Simulation summary

transition-state theory on r2SCAN on r2SCAN+rVV10 geometries gives one CO2 molecule in GeSe₂ (amorphous) (remark: not checked against measurements; a learned potential made the glass; uncertain by an order of magnitude or more; a real film may be far more permeable; in some cells counted from a lower form of the glass, or the top is approximate, as no saddle converged) a log10 permeability in mol/(m s Pa) at 200 °C (dilute-gas limit, median of 5 cells) of -23.7 and a log10 permeability in mol/(m s Pa) at 400 °C (dilute-gas limit, median of 5 cells) of -21.1.

transition-state theory on r2SCAN on r2SCAN+rVV10 geometries predicts that one H2O molecule in Hf₂Si₂O₅N₂ (amorphous) (remark: not checked against measurements; a learned potential made the glass; for the intact gas, which may also react with the glass; may be too low, as a cell with no path isn't counted; uncertain by an order of magnitude or more; a real film may be far more permeable; in some cells the gas reacts beyond the saddle, or a lower path may be missing) has a log10 permeability in mol/(m s Pa) at 200 °C (dilute-gas limit, median of 4 cells) of -39.1, a log10 permeability in mol/(m s Pa) at 400 °C (dilute-gas limit, median of 4 cells) of -32.4 and a log10 permeability in mol/(m s Pa) at 900 °C (dilute-gas limit, median of 4 cells) of -25.4.

transition-state theory on r2SCAN+rVV10 gives one triplet O2 molecule in amorphous MgSiO3 (at one cell's bottleneck, in a ring of 2 Mg, 4 Si and 6 O atoms, centred 2 Å from the nearest atom of the undisturbed glass, closest contact O to O 2.31 Å) (remark: not checked against measurements; a learned potential made the glass; bonds of the glass change; the search can miss sites where the gas takes an electron or reacts; a lower path may be missing; uncertain by an order of magnitude or more; a real film may be far more permeable) a decimal logarithm of the permeability P (mol m⁻¹ s⁻¹ Pa⁻¹) of that simulation cell in the dilute-gas limit at 25 °C of -56.3, a decimal logarithm of the permeability P (mol m⁻¹ s⁻¹ Pa⁻¹) of that simulation cell in the dilute-gas limit at 200 °C of -41.3, a decimal logarithm of the permeability P (mol m⁻¹ s⁻¹ Pa⁻¹) of that simulation cell in the dilute-gas limit at 400 °C of -33.7 and a decimal logarithm of the permeability P (mol m⁻¹ s⁻¹ Pa⁻¹) of that simulation cell in the dilute-gas limit at 900 °C of -25.8.

transition-state theory on r2SCAN+rVV10 predicts that one Ne atom in amorphous Sc2O3 (at one cell's bottleneck, in a ring of 4 Sc and 4 O atoms, centred 1.92 Å from the nearest atom of the undisturbed glass, closest contact Ne to O 2.16 Å) (remark: not checked against measurements; a learned potential made the glass; uncertain by an order of magnitude or more; a real film may be far more permeable) has a decimal logarithm of the permeability P (mol m⁻¹ s⁻¹ Pa⁻¹) of that simulation cell in the dilute-gas limit at 25 °C of -50.6, a decimal logarithm of the permeability P (mol m⁻¹ s⁻¹ Pa⁻¹) of that simulation cell in the dilute-gas limit at 200 °C of -37.1 and a decimal logarithm of the permeability P (mol m⁻¹ s⁻¹ Pa⁻¹) of that simulation cell in the dilute-gas limit at 400 °C of -30.3.

transition-state theory on r2SCAN+rVV10 gives one H2O molecule in Nb₂O₅ (amorphous) (at the migration bottleneck of one glass model, centred 1.93 Å from the nearest atom before gas insertion, tightest contact 1.69 Å from guest H to host O) (remark: not checked against measurements; a learned potential made the glass; may hold only below about 10^-8 Pa; for the intact gas, which may also react with the glass; uncertain by an order of magnitude or more; a real film may be far more permeable) a decimal logarithm of the permeability P (mol m⁻¹ s⁻¹ Pa⁻¹) of that simulation cell in the dilute-gas limit at 25 °C of -18.5.

transition-state theory on r2SCAN+rVV10 predicts that one N2 molecule in amorphous WO3 (at one cell's bottleneck, centred 3.34 Å from the nearest atom of the undisturbed glass, closest contact N to O 3.12 Å) (remark: not checked against measurements; a learned potential made the glass; its cells are open ones, with large voids; the gas only turns or shifts at the saddle; the barrier is only a lower bound for its path; a lower path may be missing; uncertain by an order of magnitude or more; a real film may be far more permeable) has a decimal logarithm of the permeability P (mol m⁻¹ s⁻¹ Pa⁻¹) of that simulation cell in the dilute-gas limit at 25 °C of -10.9, a decimal logarithm of the permeability P (mol m⁻¹ s⁻¹ Pa⁻¹) of that simulation cell in the dilute-gas limit at 200 °C of -11.6 and a decimal logarithm of the permeability P (mol m⁻¹ s⁻¹ Pa⁻¹) of that simulation cell in the dilute-gas limit at 400 °C of -11.8.

transition-state theory on r2SCAN+rVV10 predicts that one Ar atom in SnO₂ (amorphous) (at one cell's bottleneck, in a ring of 5 Sn and 5 O atoms, centred 1.63 Å from the nearest atom of the undisturbed glass, closest contact Ar to O 2.40 Å) (remark: not checked against measurements; a learned potential made the glass; bonds of the glass change; uncertain by an order of magnitude or more; a real film may be far more permeable) has a decimal logarithm of the permeability P (mol m⁻¹ s⁻¹ Pa⁻¹) of that simulation cell in the dilute-gas limit at 25 °C of -88.5, a decimal logarithm of the permeability P (mol m⁻¹ s⁻¹ Pa⁻¹) of that simulation cell in the dilute-gas limit at 200 °C of -61.1 and a decimal logarithm of the permeability P (mol m⁻¹ s⁻¹ Pa⁻¹) of that simulation cell in the dilute-gas limit at 400 °C of -47.2.

transition-state theory on r2SCAN+rVV10 predicts that one NH3 molecule in As₂Se₃ (amorphous) (at the migration bottleneck of one glass model, centred 1.48 Å from the nearest atom before gas insertion, tightest contact 2.31 Å from guest H to host Se) (remark: not checked against measurements; a learned potential made the glass; may hold only below about 10^4 Pa; one of the path's saddles is unconfirmed, so the barrier may be too low; a lower path may be missing; uncertain by an order of magnitude or more; a real film may be far more permeable) has a decimal logarithm of the permeability P (mol m⁻¹ s⁻¹ Pa⁻¹) of that simulation cell in the dilute-gas limit at 25 °C of -25.7.

transition-state theory on r2SCAN+rVV10 predicts that one Ar atom in silicon-rich hydrogenated amorphous silicon nitride (SiN:H) with 13% H (modelled as Si52N56H16) (at one cell's bottleneck, in a ring of 8 Si and 5 N atoms, centred 1.39 Å from the nearest atom of the undisturbed glass, closest contact Ar to H 2.13 Å) (remark: not checked against measurements; the glass is a bond-switching model; uncertain by an order of magnitude or more; a real film may be far more permeable) has a decimal logarithm of the permeability P (mol m⁻¹ s⁻¹ Pa⁻¹) of that simulation cell in the dilute-gas limit at 25 °C of -71.0, a decimal logarithm of the permeability P (mol m⁻¹ s⁻¹ Pa⁻¹) of that simulation cell in the dilute-gas limit at 200 °C of -50.0 and a decimal logarithm of the permeability P (mol m⁻¹ s⁻¹ Pa⁻¹) of that simulation cell in the dilute-gas limit at 400 °C of -39.4.

transition-state theory on r2SCAN+rVV10 gives one N2 molecule in Ga₂O₃ (amorphous) (at one cell's bottleneck, in a ring of 5 Ga and 5 O atoms, centred 1.68 Å from the nearest atom of the undisturbed glass, closest contact N to O 2.17 Å) (remark: not checked against measurements; a learned potential made the glass; for the intact gas, which may also react with the glass; a lower path may be missing; uncertain by an order of magnitude or more; a real film may be far more permeable) a decimal logarithm of the permeability P (mol m⁻¹ s⁻¹ Pa⁻¹) of that simulation cell in the dilute-gas limit at 25 °C of -90.0, a decimal logarithm of the permeability P (mol m⁻¹ s⁻¹ Pa⁻¹) of that simulation cell in the dilute-gas limit at 200 °C of -62.6 and a decimal logarithm of the permeability P (mol m⁻¹ s⁻¹ Pa⁻¹) of that simulation cell in the dilute-gas limit at 400 °C of -48.7.